Calculated properties

r2SCAN meta-GGA run on LiLaSiH [P4/nmm, tetragonal] finished: formation energy = -0.5 eV/atom
r²SCAN+U run on FeNbO3 [Pnma, orthorhombic] finished: formation energy = -2.2 eV/atom
r²SCAN+D4 run on LiHfZr3Cl4 [R-3m, rhombohedral] finished: formation energy = -1.4 eV/atom
HSE06+D3 run on tetragonal BiOCl finished: formation energy = -1.4 eV/atom [experiment: formation enthalpy = -87.7 kcal/mol (298 K)]
r²SCAN+rVV10 run on LiAsF6·H2O [Imma, orthorhombic] finished: formation energy = -2.2 eV/atom
r2SCAN meta-GGA run on Ta4CN3 [P63/mmc] finished: formation energy = -1.1 eV/atom
r2SCAN meta-GGA run on Mg4TlSb3 [P4/mmm] finished: formation energy = -0.4 eV/atom
r2SCAN meta-GGA run on SrAl2O(BO3)2 [R32, rhombohedral] finished: formation energy = -3.1 eV/atom
r²SCAN+U run on KNiCl3 [P63/mmc, hexagonal] finished: formation energy = -1.5 eV/atom
r2SCAN meta-GGA run on Zr6Pb2Se [P-62m, hexagonal] finished: formation energy = -0.6 eV/atom
DFT (PBEsol) run on Sc2RhPb [Fm-3m, cubic] finished: formation energy = -0.6 eV/atom
r2SCAN meta-GGA run on Zr2BeAl3 [P63/mmc, hexagonal] finished: formation energy = -0.5 eV/atom
HSEsol run on Rb2CuAuBr6 [P21/c, monoclinic] finished: formation energy = -1.0 eV/atom
r2SCAN meta-GGA run on Ba3Ca3InBi2 [P-62m] finished: formation energy = -0.9 eV/atom
optB86b-vdW run on BaPdS2 [Cmcm] finished: formation energy = -1.3 eV/atom
r²SCAN+rVV10 run on In2Te3 [P21, monoclinic] finished: formation energy = -0.3 eV/atom [experiment: In2Te3 (F-43m): formation enthalpy = -47 kcal/mol (298 K)]